Computed values

## Hf₂Ti₃CN₄ [I4mm, #107], (110)-plane biaxial strain: -3%
DFT-PBEsol results
(110) out-of-plane strain: 1.250 %

## TmMn₂Ge₂ [I4/mmm, #139], (110)-plane biaxial strain: +1.5%
DFT-PBEsol results
(110) out-of-plane strain: -0.723 %

## Ir8Ge [I4/mmm], +3% biaxial strain in the (110) plane
DFT (r2SCAN) results
(110) out-of-plane strain: -3.591 %

## ZrAl3-type Pd₃In, (110)-plane biaxial strain: -0.5%
DFT (r2SCAN) results
(110) out-of-plane strain: 0.584 %